{"formula": "CrTi4C4", "sg": "I4/m, #87", "xc": "optB88-vdW+SOC", "magnetic moment [μ_B/atom]": 0.23}
{"formula": "RuLaBa2O6", "sg": "R-3, #148", "case": "-1% [0001] uniaxial strain", "xc": "HSE06", "remark": "not the ground state", "magnetic moment [μ_B/atom]": 0.30}